Relaxed structures from a DFT study of these cases:
- a Se vacancy with added Cl near the interface of amorphous HfO2 on monolayer WSe2
- a Se vacancy near the interface of amorphous HfO2 on monolayer WSe2

They can include metastable forms and reference structures, such as a clean host or a free molecule. Learned potentials proposed many of the starting structures, and made any amorphous part.

A periodic cell (ClH8Hf50O104Se31W16, charge -4, net moment 1 μB), relaxed in r2SCAN+rVV10:
210
Lattice="13.1978 0 0 0 11.4296 0 0 0 20.1295" pbc="T T T"
Se 5.308 0.63 1.323
Se 8.703 0.605 1.406
Se 6.994 3.464 1.388
Se 8.653 6.346 1.444
Se 7.016 9.204 1.431
Se 1.992 0.589 1.529
Se 11.975 0.621 1.546
Se 3.625 3.427 1.487
Se 0.385 3.463 1.539
Se 10.342 3.459 1.489
Se 5.275 6.309 1.469
Se 11.966 6.315 1.532
Se 3.612 9.207 1.505
Se 10.333 9.191 1.509
Se 2.013 6.324 1.56
Se 0.385 9.179 1.552
W 5.342 2.455 3.019
W 6.953 11.161 2.996
W 8.635 2.502 3.079
W 6.986 5.36 3.074
W 10.284 5.37 3.146
W 8.643 8.244 3.115
W 5.317 8.268 3.081
W 3.76 11.124 3.082
W 2.031 2.486 3.196
W 11.94 2.518 3.206
W 3.671 5.326 3.156
W 0.377 5.355 3.217
W 2.039 8.237 3.211
W 11.939 8.215 3.202
W 0.391 11.074 3.231
W 10.293 11.097 3.157
Se 8.552 0.614 4.75
Se 6.957 3.408 4.711
Se 5.348 6.341 4.722
Se 6.951 9.287 4.718
Se 2.152 0.578 4.847
Se 3.763 3.361 4.798
Se 10.226 3.462 4.806
Se 8.593 6.327 4.771
Se 10.252 9.19 4.828
Se 3.762 9.263 4.811
Se 11.914 0.612 4.876
Se 0.392 3.452 4.881
Se 2.054 6.302 4.851
Se 11.902 6.306 4.867
Se 0.389 9.166 4.89
Cl 5.624 0.587 6.139
H 2.874 5.914 7.035
H 5.817 6.79 6.953
O 5.564 3.515 7.349
H 8.486 7.174 7.307
H 0.364 0.374 7.528
O 3.491 6.19 7.731
O 0.109 10.887 7.735
O 0.942 2.091 7.804
O 10.966 2.558 7.844
O 6.111 6.475 7.821
O 8.427 7.817 8.028
Hf 5.979 1.754 8.222
O 2.787 9.433 8.257
O 13.081 5.071 8.514
O 4.08 1.043 8.611
O 8.017 1.422 8.559
Hf 12.687 3.182 8.63
O 1.007 7.719 8.574
Hf 5.014 4.813 8.686
O 6.072 10.93 8.905
O 11.92 8.671 8.972
O 3.158 3.837 9.112
O 10.678 6.399 9.091
Hf 0.643 9.7 9.141
Hf 2.373 1.942 9.155
Hf 2.942 7.548 9.168
Hf 4.103 10.511 9.318
Hf 9.936 2.035 9.38
Hf 6.777 7.634 9.443
Hf 10.008 8.263 9.391
O 4.91 8.497 9.428
Hf 12.734 6.707 9.604
O 8.776 3.768 9.666
O 5.746 3.213 9.83
O 9.864 11.269 9.753
O 2.051 0.003 9.857
Hf 7.746 11.294 9.931
O 8.143 9.222 9.964
O 6.445 5.767 10.111
O 11.837 1.37 10.214
O 0.86 3 10.25
O 3.972 5.996 10.29
O 11.32 3.669 10.363
O 1.586 6.279 10.628
Hf 9.918 5.191 10.677
O 2.224 9.069 10.682
O 8.873 7.047 10.857
Hf 7.314 3.179 11.026
Hf 2.451 4.416 10.992
O 13.028 10.587 10.972
O 3.167 2.2 11.19
O 8.479 1.432 11.253
O 13.107 8.049 11.252
O 10.515 9.027 11.292
Hf 11.145 11.171 11.33
O 4.299 10.781 11.381
O 11.598 6.073 11.454
O 6.393 7.917 11.625
Hf 12.67 2.703 11.798
O 7.06 10.524 11.771
Hf 5.272 6.098 11.869
Hf 1.672 10.995 11.864
Hf 8.457 8.786 12.113
O 8.973 4.228 12.2
Hf 1.713 7.756 12.176
Hf 4.41 1.309 12.419
O 0.936 4.277 12.4
O 6.476 4.543 12.41
O 3.854 4.649 12.412
O 6.316 1.995 12.516
O 3.81 7.822 12.513
Hf 5.289 9.403 12.635
O 0.746 1.26 12.677
O 11.239 1.333 12.655
Hf 11.695 7.675 12.7
O 9.384 10.667 12.952
Hf 7.66 0.536 13.2
O 1.373 9.504 13.207
O 2.96 0.191 13.348
O 11.829 3.743 13.361
O 9.75 8.076 13.588
O 0.438 7.136 13.663
O 5.594 11.307 13.673
O 7.179 8.961 13.77
O 11.944 9.502 13.779
Hf 7.853 4.204 13.912
O 8.592 2.228 13.958
O 3.692 2.473 14.023
Hf 0.081 5.065 14.133
O 7.999 6.209 14.122
O 5.253 6.3 14.058
Hf 10.575 2.417 14.237
O 11.453 6.203 14.195
Hf 4.235 4.369 14.436
Hf 1.872 1.527 14.472
O 2.636 5.631 14.536
O 4.825 9.007 14.646
O 0.704 3.128 14.842
Hf 10.25 9.981 14.827
O 6.198 3.863 15.035
O 10.529 0.581 15.141
Hf 6.654 7.529 15.095
Hf 0.356 9.327 15.136
O 9.614 4.28 15.181
Hf 9.76 6.479 15.196
Hf 3.521 7.314 15.212
O 7.699 11.401 15.184
O 1.183 11.253 15.45
Hf 5.622 10.734 15.606
O 2.197 8.688 15.774
O 10.191 8.304 16.034
O 11.496 2.615 16.11
O 13.168 5.15 16.15
O 11.951 10.162 16.225
O 5.192 7.105 16.395
O 2.271 2.083 16.494
O 4.184 4.014 16.547
O 7.947 6.844 16.467
O 6.671 9.342 16.623
O 6.039 1.149 16.696
O 13.124 7.85 16.659
O 3.989 11.09 16.808
O 8.09 2.879 16.896
Hf 0.231 3.206 16.903
Hf 8.235 0.798 17.026
Hf 6.15 3.376 17.037
O 2.949 6.544 17.008
O 9.563 10.654 17.014
Hf 11.407 0.578 17.072
O 10.183 5.845 17.158
Hf 10.082 3.736 17.267
Hf 1.934 0.122 17.399
O 0.066 1.173 17.603
Hf 12.406 6.152 17.845
Hf 1.724 7.97 17.799
O 9.945 1.67 17.94
Hf 10.648 8.992 17.887
O 6.443 5.112 18.017
Hf 3.177 3.115 18.112
O 11.894 4.122 18.151
Hf 4.715 6.42 18.193
Hf 8.135 6.393 18.348
O 1.393 9.912 18.267
O 1.377 3.747 18.395
Hf 5.042 0.518 18.491
O 7.273 0.026 18.594
O 5.188 2.606 18.649
O 8.824 8.376 18.639
Hf 6.993 9.393 18.612
O 3.081 1.123 18.791
O 11.502 10.677 18.788
O 8.975 4.539 18.927
O 0.826 6.58 18.85
O 6.425 7.449 18.883
O 11.402 7.531 18.865
O 3.619 8.027 18.881
O 3.56 4.982 19.116
H 4.108 8.869 19.112
O 5.167 10.041 19.085
H 2.646 5.308 19.247
H 12.366 10.598 19.216
H 8.458 3.965 19.513

A periodic cell (ClH8Hf50O104Se31W16, charge -4, net moment 1 μB), relaxed in r2SCAN+rVV10:
210
Lattice="13.1978 0 0 0 11.4296 0 0 0 20.1295" pbc="T T T"
Se 5.35 0.535 1.266
Se 8.809 0.571 1.322
Se 8.691 6.308 1.32
Se 6.992 3.391 1.449
Se 7.063 9.181 1.435
Se 2.018 0.538 1.503
Se 12.038 0.569 1.54
Se 0.438 3.433 1.511
Se 3.72 3.367 1.523
Se 10.388 3.441 1.453
Se 5.327 6.234 1.5
Se 2.07 6.29 1.542
Se 12.008 6.265 1.53
Se 0.438 9.128 1.541
Se 10.379 9.134 1.498
Se 3.663 9.191 1.543
W 7.094 11.239 2.927
W 8.734 2.407 3.045
W 5.27 2.203 3.102
W 7.137 5.37 3.075
W 10.257 5.364 3.119
W 8.699 8.116 3.082
W 5.363 8.218 3.084
W 10.328 11.07 3.131
W 3.76 11.206 3.086
W 2.056 2.43 3.179
W 11.99 2.489 3.173
W 0.453 5.315 3.203
W 3.668 5.273 3.175
W 2.072 8.185 3.212
W 11.993 8.176 3.188
W 0.445 11.022 3.226
Se 7.04 9.28 4.624
Se 6.994 3.329 4.652
Se 5.412 6.272 4.72
Se 8.623 0.587 4.763
Se 11.955 0.579 4.844
Se 3.766 3.286 4.821
Se 10.274 3.435 4.769
Se 11.936 6.25 4.831
Se 10.289 9.14 4.793
Se 3.798 9.252 4.775
Se 2.161 0.562 4.875
Se 0.423 3.41 4.862
Se 2.088 6.269 4.879
Se 8.656 6.3 4.851
Se 0.427 9.119 4.888
Cl 5.704 0.322 6.171
H 3.033 5.954 6.938
H 5.924 6.637 6.992
O 5.492 3.486 7.323
H 8.49 7.178 7.278
H 0.379 0.357 7.478
O 3.54 6.143 7.748
O 0.134 10.88 7.728
O 0.94 2.097 7.796
O 10.944 2.573 7.832
O 6.163 6.361 7.895
O 8.417 7.797 8.024
Hf 5.976 1.715 8.065
O 2.815 9.425 8.229
O 4.019 1.031 8.459
O 13.075 5.058 8.542
O 7.986 1.4 8.557
Hf 12.683 3.167 8.616
O 1.039 7.702 8.572
Hf 5.022 4.74 8.738
O 11.939 8.678 8.951
Hf 2.377 1.933 9.133
O 10.685 6.421 9.083
Hf 2.992 7.555 9.121
Hf 0.668 9.689 9.122
O 3.181 3.824 9.169
O 6 11.241 9.211
Hf 10.02 8.285 9.349
Hf 4.053 10.543 9.338
Hf 9.929 2.068 9.364
O 5.011 8.568 9.37
Hf 6.826 7.544 9.477
Hf 12.746 6.716 9.592
O 8.768 3.788 9.654
O 9.896 11.276 9.729
O 5.801 3.018 9.787
O 2.068 11.421 9.837
O 8.133 9.245 9.913
Hf 7.816 11.28 9.958
O 11.851 1.375 10.171
O 0.851 3 10.243
O 6.485 5.602 10.199
O 4.034 6.065 10.263
O 11.282 3.656 10.363
O 1.602 6.265 10.632
Hf 9.919 5.212 10.653
O 2.254 9.058 10.653
O 8.82 7.067 10.783
Hf 7.29 3.321 11.047
Hf 2.395 4.415 11.003
O 13.06 10.585 10.95
O 8.371 1.47 11.18
O 3.145 2.13 11.179
O 13.114 8.046 11.236
O 10.507 9.027 11.264
Hf 11.191 11.169 11.298
O 11.587 6.077 11.445
O 4.222 10.774 11.42
O 6.392 7.89 11.618
Hf 12.661 2.696 11.787
O 7.05 10.519 11.759
Hf 5.245 6.102 11.909
Hf 1.706 10.995 11.873
Hf 8.452 8.788 12.11
O 8.894 4.347 12.181
Hf 1.723 7.759 12.161
O 6.269 1.947 12.384
O 0.906 4.249 12.405
O 3.805 4.669 12.397
Hf 4.364 1.312 12.468
O 6.384 4.499 12.513
O 3.819 7.819 12.505
O 11.195 1.346 12.591
Hf 5.282 9.398 12.639
O 0.724 1.243 12.668
Hf 11.702 7.676 12.698
O 9.354 10.674 12.927
Hf 7.623 0.544 13.188
O 1.372 9.496 13.191
O 11.789 3.744 13.334
O 2.929 0.184 13.407
O 0.436 7.102 13.623
O 9.745 8.082 13.563
O 5.573 11.31 13.668
O 7.171 8.959 13.757
O 11.948 9.49 13.784
O 8.582 2.255 13.865
O 3.654 2.489 14.026
Hf 7.846 4.232 13.963
Hf 0.041 5.061 14.134
O 7.98 6.233 14.145
O 5.237 6.31 14.083
Hf 10.562 2.413 14.218
O 11.433 6.211 14.19
Hf 4.239 4.372 14.441
Hf 1.828 1.527 14.495
O 2.639 5.62 14.547
O 4.817 9.011 14.642
O 0.642 3.115 14.834
Hf 10.236 9.981 14.817
O 10.607 0.566 15.06
O 6.195 3.853 15.056
Hf 6.644 7.564 15.139
O 7.654 0.036 15.162
O 9.605 4.28 15.172
Hf 9.743 6.492 15.217
Hf 3.512 7.305 15.233
Hf 0.343 9.325 15.161
O 1.136 11.257 15.462
Hf 5.582 10.75 15.618
O 2.192 8.684 15.762
O 10.183 8.306 16.03
O 11.459 2.616 16.099
O 13.137 5.147 16.14
O 11.937 10.142 16.258
O 5.177 7.125 16.423
O 2.236 2.093 16.488
O 4.174 4.006 16.538
O 7.936 6.859 16.49
O 13.133 7.825 16.632
O 6.654 9.369 16.619
O 6.01 1.139 16.722
O 8.065 2.862 16.849
O 3.944 11.108 16.794
Hf 0.198 3.209 16.909
O 9.53 10.663 16.883
Hf 11.387 0.584 17.035
Hf 8.196 0.785 17.042
O 2.938 6.53 17.017
Hf 6.136 3.377 17.063
O 10.16 5.836 17.159
Hf 10.053 3.727 17.268
Hf 1.897 0.126 17.415
O 0.03 1.184 17.605
Hf 12.383 6.154 17.842
Hf 1.709 7.955 17.805
O 9.91 1.659 17.909
Hf 10.602 9.017 17.901
O 6.426 5.115 18.021
Hf 3.152 3.121 18.109
O 11.869 4.116 18.142
Hf 4.697 6.416 18.222
O 1.403 9.895 18.243
O 1.355 3.764 18.381
Hf 8.117 6.384 18.389
Hf 5.006 0.521 18.509
O 7.256 0.013 18.614
O 8.792 8.4 18.616
Hf 6.949 9.388 18.649
O 5.157 2.61 18.654
O 3.048 1.135 18.788
O 0.795 6.576 18.85
O 11.384 7.55 18.83
O 11.338 10.742 18.767
O 8.93 4.497 18.904
O 6.4 7.444 18.89
O 3.584 8.004 18.908
O 5.113 10.031 19.046
O 3.551 4.961 19.13
H 4.057 8.852 19.142
H 2.648 5.294 19.306
H 8.449 3.946 19.546
H 11.827 10.931 19.582

A periodic cell (ClH8Hf50O104Se31W16, charge -4, net moment 1 μB), relaxed in r2SCAN+rVV10:
210
Lattice="13.1978 0 0 0 11.4296 0 0 0 20.1295" pbc="T T T"
Se 8.776 0.539 1.331
Se 5.295 0.553 1.304
Se 7.029 3.41 1.383
Se 8.668 6.308 1.422
Se 2 0.522 1.512
Se 3.681 3.345 1.508
Se 0.422 3.409 1.524
Se 10.364 3.42 1.485
Se 5.303 6.24 1.456
Se 12.008 6.269 1.515
Se 0.408 9.114 1.544
Se 3.612 9.121 1.495
Se 10.362 9.142 1.506
Se 7.013 9.233 1.467
Se 12.011 0.556 1.559
Se 2.044 6.252 1.566
W 5.433 2.332 3.037
W 3.739 11.031 3.049
W 7.057 11.316 2.99
W 8.677 2.38 3.055
W 7.019 5.314 3.069
W 10.321 5.355 3.128
W 5.293 8.181 3.074
W 8.673 8.197 3.092
W 2.044 2.405 3.186
W 11.976 2.477 3.189
W 0.402 5.293 3.212
W 3.716 5.269 3.157
W 2.052 8.17 3.212
W 11.968 8.161 3.198
W 0.427 11.005 3.23
W 10.302 11.054 3.155
Se 6.968 9.296 4.622
Se 7.023 3.345 4.709
Se 5.388 6.278 4.736
Se 2.179 0.51 4.843
Se 8.624 0.583 4.821
Se 3.805 3.278 4.766
Se 10.249 3.42 4.766
Se 8.622 6.292 4.759
Se 10.268 9.136 4.815
Se 3.772 9.197 4.805
Se 11.945 0.566 4.857
Se 0.418 3.39 4.874
Se 2.086 6.231 4.851
Se 11.934 6.252 4.864
Se 0.407 9.103 4.894
Cl 5.661 0.353 6.171
H 3.03 5.956 6.948
H 5.914 6.668 7.01
O 5.5 3.501 7.334
H 8.492 7.182 7.292
H 0.393 0.366 7.481
O 3.545 6.158 7.749
O 0.143 10.893 7.739
O 0.951 2.111 7.806
O 10.952 2.591 7.841
O 6.169 6.378 7.902
O 8.425 7.807 8.03
Hf 5.981 1.726 8.071
O 2.823 9.441 8.239
O 4.03 1.048 8.486
O 13.085 5.073 8.548
O 7.992 1.417 8.566
Hf 12.692 3.182 8.623
O 1.048 7.717 8.581
Hf 5.029 4.753 8.747
O 11.947 8.691 8.959
Hf 2.383 1.948 9.146
O 10.693 6.435 9.089
Hf 3.001 7.569 9.126
Hf 0.678 9.704 9.134
O 3.19 3.84 9.18
O 6.012 11.247 9.212
Hf 4.062 10.557 9.349
Hf 9.938 2.085 9.371
Hf 10.029 8.3 9.357
O 5.019 8.58 9.378
Hf 6.833 7.561 9.486
Hf 12.755 6.73 9.6
O 8.777 3.804 9.662
O 9.903 11.293 9.737
O 2.075 0.006 9.85
O 5.809 3.035 9.797
O 8.142 9.259 9.918
Hf 7.824 11.295 9.966
O 11.859 1.392 10.18
O 6.493 5.621 10.206
O 0.859 3.017 10.252
O 4.041 6.082 10.273
O 11.292 3.673 10.372
O 1.609 6.279 10.642
Hf 9.929 5.228 10.662
O 2.268 9.073 10.661
O 8.83 7.083 10.792
Hf 2.407 4.43 11.014
O 13.067 10.603 10.961
Hf 7.3 3.333 11.055
O 8.381 1.485 11.189
O 3.152 2.146 11.194
O 13.126 8.066 11.24
O 10.516 9.045 11.27
Hf 11.198 11.187 11.306
O 4.237 10.791 11.431
O 11.597 6.096 11.451
O 6.401 7.908 11.628
Hf 12.67 2.713 11.797
O 7.062 10.535 11.769
Hf 5.256 6.117 11.917
Hf 1.711 11.015 11.884
Hf 8.464 8.803 12.117
O 8.907 4.361 12.19
Hf 1.735 7.776 12.167
O 6.279 1.96 12.395
O 0.917 4.263 12.415
O 3.819 4.682 12.407
Hf 4.374 1.326 12.479
O 6.397 4.515 12.519
O 3.829 7.837 12.522
O 11.204 1.363 12.601
O 0.732 1.26 12.681
Hf 11.716 7.694 12.704
Hf 5.294 9.417 12.653
O 9.364 10.691 12.937
Hf 7.633 0.559 13.201
O 1.378 9.514 13.198
O 11.802 3.76 13.346
O 2.938 0.2 13.418
O 0.448 7.118 13.627
O 9.758 8.095 13.567
O 5.585 11.325 13.684
O 7.186 8.977 13.768
O 11.957 9.508 13.794
O 8.59 2.272 13.877
O 3.667 2.503 14.04
Hf 7.855 4.249 13.97
Hf 0.058 5.077 14.145
O 5.25 6.325 14.089
Hf 10.572 2.431 14.228
O 11.449 6.228 14.197
O 7.991 6.251 14.151
Hf 1.84 1.544 14.509
Hf 4.249 4.387 14.454
O 2.648 5.634 14.549
O 4.835 9.025 14.656
O 0.656 3.131 14.845
Hf 10.244 10.001 14.827
O 10.616 0.585 15.073
O 6.206 3.867 15.066
Hf 6.656 7.581 15.146
O 7.668 0.053 15.177
O 9.614 4.296 15.179
Hf 9.76 6.508 15.217
Hf 3.523 7.319 15.233
Hf 0.353 9.346 15.169
O 1.147 11.274 15.474
Hf 5.596 10.764 15.639
O 2.201 8.698 15.762
O 10.178 8.326 16.037
O 11.471 2.636 16.109
O 13.153 5.164 16.151
O 11.943 10.158 16.267
O 5.189 7.134 16.424
O 2.248 2.111 16.503
O 7.946 6.861 16.497
O 4.185 4.025 16.554
O 13.139 7.844 16.638
O 6.667 9.384 16.643
O 6.023 1.159 16.738
O 3.958 11.123 16.812
O 8.079 2.886 16.875
Hf 0.212 3.225 16.92
O 9.54 10.681 16.901
Hf 11.398 0.601 17.048
O 2.947 6.542 17.014
Hf 8.208 0.805 17.058
Hf 6.145 3.391 17.074
O 10.187 5.856 17.154
Hf 10.068 3.749 17.276
Hf 1.911 0.144 17.429
O 0.041 1.201 17.615
Hf 12.396 6.171 17.85
Hf 1.722 7.97 17.805
O 9.925 1.679 17.922
Hf 10.617 9.033 17.907
O 6.441 5.13 18.033
Hf 3.162 3.14 18.132
O 11.882 4.134 18.154
Hf 4.708 6.427 18.22
O 1.415 9.909 18.246
O 1.363 3.78 18.396
Hf 8.124 6.413 18.388
Hf 5.019 0.541 18.536
O 7.264 0.034 18.629
O 8.804 8.409 18.635
O 5.17 2.629 18.669
Hf 6.961 9.41 18.683
O 3.058 1.153 18.803
O 11.392 7.565 18.84
O 11.356 10.753 18.776
O 8.965 4.546 18.922
O 0.81 6.596 18.855
O 6.414 7.459 18.901
O 3.607 8.028 18.88
O 3.556 4.987 19.134
H 4.084 8.879 19.11
O 5.121 10.046 19.064
H 2.654 5.317 19.322
H 8.488 3.983 19.556
H 11.837 10.944 19.595

A periodic cell (ClH8Hf50O104Se31W16, charge -3), relaxed in r2SCAN+rVV10:
210
Lattice="13.1978 0 0 0 11.4296 0 0 0 20.1295" pbc="T T T"
Se 7.116 3.43 1.197
Se 8.755 0.502 1.351
Se 10.396 3.406 1.427
Se 8.669 6.305 1.404
Se 3.623 9.003 1.432
Se 7.031 9.125 1.435
Se 0.417 3.42 1.532
Se 5.267 6.221 1.484
Se 11.991 6.271 1.53
Se 10.357 9.122 1.508
Se 12.029 0.545 1.562
Se 2.037 0.591 1.578
Se 5.334 0.622 1.582
Se 2.023 6.212 1.594
Se 0.408 9.145 1.56
Se 3.893 3.275 1.914
W 8.689 2.389 2.96
W 7.001 5.305 3.006
W 7.059 11.051 2.984
W 10.284 5.308 3.105
W 5.333 8.174 3.092
W 8.661 8.168 3.115
W 3.723 10.835 3.078
W 11.949 2.474 3.19
W 0.361 5.285 3.243
W 2.029 8.151 3.214
W 11.958 8.172 3.204
W 0.459 11.034 3.245
W 10.313 11.028 3.151
W 1.948 2.543 3.308
W 3.679 5.374 3.276
W 4.629 1.679 3.803
Se 6.745 3.177 4.376
Se 8.6 0.581 4.729
Se 10.175 3.389 4.747
Se 8.595 6.223 4.74
Se 6.979 9.209 4.719
Se 5.446 6.278 4.758
Se 3.755 9.084 4.849
Se 10.265 9.127 4.829
Se 2.291 0.57 4.889
Se 11.943 0.557 4.86
Se 1.987 6.292 4.911
Se 11.87 6.255 4.856
Se 0.406 9.128 4.898
Se 0.273 3.427 4.952
Se 3.512 3.541 5.116
Cl 5.528 0.588 5.961
H 2.973 5.877 7.013
H 5.916 6.686 7.003
O 5.569 3.54 7.308
H 8.506 7.153 7.283
H 0.404 0.378 7.492
O 3.562 6.157 7.733
O 0.164 10.889 7.708
O 0.966 2.097 7.785
O 10.968 2.581 7.817
O 6.167 6.394 7.896
O 8.438 7.791 8.009
Hf 6.006 1.78 8.074
O 2.849 9.44 8.219
O 4.069 1.052 8.462
O 8.001 1.42 8.52
O 13.107 5.07 8.522
Hf 12.707 3.182 8.598
O 1.066 7.716 8.56
Hf 5.038 4.768 8.732
O 11.962 8.684 8.932
O 6.06 11.184 9.022
Hf 2.403 1.942 9.125
O 10.709 6.427 9.07
Hf 3.015 7.57 9.123
Hf 0.687 9.7 9.111
O 3.208 3.836 9.157
Hf 9.948 2.08 9.349
Hf 10.043 8.29 9.332
Hf 4.098 10.546 9.319
O 5.03 8.573 9.38
Hf 6.853 7.549 9.479
O 8.787 3.798 9.641
Hf 12.77 6.725 9.578
O 9.897 11.284 9.712
O 2.095 0.003 9.823
O 5.822 3.007 9.765
O 8.154 9.247 9.894
Hf 7.826 11.278 9.918
O 11.851 1.379 10.169
O 0.867 3.002 10.229
O 6.502 5.594 10.189
O 11.304 3.666 10.343
O 4.056 6.078 10.257
Hf 9.94 5.22 10.643
O 1.624 6.276 10.621
O 2.272 9.071 10.644
O 8.833 7.071 10.764
O 13.07 10.598 10.933
Hf 7.315 3.334 11.04
Hf 2.409 4.42 10.995
O 8.377 1.478 11.146
O 3.163 2.151 11.17
O 13.134 8.057 11.22
O 10.522 9.034 11.243
Hf 11.196 11.177 11.29
O 11.608 6.086 11.43
O 4.278 10.8 11.387
O 6.415 7.892 11.613
O 7.061 10.533 11.723
Hf 12.67 2.704 11.779
Hf 5.26 6.108 11.904
Hf 1.709 11.009 11.855
Hf 8.469 8.794 12.095
O 8.905 4.356 12.169
Hf 1.739 7.771 12.152
O 6.285 1.951 12.364
O 0.919 4.257 12.394
O 3.816 4.679 12.391
Hf 4.379 1.323 12.456
O 6.393 4.5 12.507
O 3.838 7.834 12.489
O 11.211 1.349 12.598
Hf 5.298 9.405 12.626
O 0.737 1.253 12.657
Hf 11.72 7.684 12.68
O 9.365 10.683 12.907
Hf 7.638 0.548 13.171
O 1.381 9.51 13.177
O 11.804 3.752 13.327
O 2.944 0.189 13.384
O 9.76 8.084 13.538
O 0.451 7.118 13.615
O 7.183 8.972 13.746
O 5.592 11.317 13.653
O 8.585 2.263 13.845
O 11.954 9.509 13.755
O 3.669 2.494 14.022
Hf 7.851 4.237 13.959
Hf 0.06 5.069 14.128
O 7.984 6.242 14.133
O 5.244 6.318 14.072
Hf 10.567 2.43 14.218
O 11.451 6.22 14.175
Hf 4.249 4.378 14.436
Hf 1.842 1.532 14.484
O 2.647 5.626 14.539
O 4.831 9.015 14.637
O 0.656 3.12 14.829
Hf 10.251 9.998 14.799
O 10.563 0.588 15.077
O 6.204 3.864 15.058
Hf 6.648 7.564 15.122
Hf 0.352 9.338 15.136
O 7.671 0.029 15.156
O 9.608 4.287 15.16
Hf 9.76 6.5 15.191
Hf 3.517 7.305 15.235
O 1.161 11.259 15.455
Hf 5.601 10.759 15.602
O 2.195 8.687 15.757
O 10.163 8.329 16.007
O 11.466 2.627 16.1
O 13.155 5.158 16.135
O 11.939 10.164 16.215
O 5.186 7.108 16.411
O 2.251 2.092 16.481
O 4.184 4.027 16.542
O 7.943 6.86 16.481
O 13.124 7.846 16.622
O 6.639 9.378 16.637
O 6.017 1.152 16.701
O 3.974 11.103 16.82
O 8.077 2.878 16.852
Hf 0.202 3.221 16.903
O 9.544 10.679 16.928
Hf 11.384 0.594 17.039
Hf 8.207 0.802 17.036
O 2.931 6.52 17.019
Hf 6.147 3.389 17.067
O 10.209 5.855 17.115
Hf 10.056 3.751 17.279
Hf 1.891 0.139 17.416
O 0.037 1.186 17.601
Hf 12.385 6.167 17.831
Hf 1.704 7.972 17.791
O 9.92 1.672 17.918
Hf 10.598 9.016 17.878
O 6.423 5.133 18.014
Hf 3.157 3.127 18.096
O 11.88 4.13 18.143
Hf 4.687 6.406 18.209
O 1.377 9.911 18.249
O 1.363 3.771 18.378
Hf 8.104 6.41 18.373
Hf 5.004 0.534 18.482
O 7.25 0.033 18.604
O 5.157 2.604 18.646
O 8.783 8.416 18.63
Hf 6.943 9.407 18.648
O 3.048 1.143 18.793
O 11.373 7.556 18.828
O 3.621 8.063 18.802
O 11.399 10.716 18.767
O 8.949 4.564 18.897
O 0.791 6.612 18.852
O 6.386 7.459 18.897
H 4.089 8.898 19.086
O 3.581 4.927 19.183
O 5.138 10.095 19.163
H 2.683 5.259 19.384
H 12.167 10.71 19.352
H 8.441 4.063 19.6
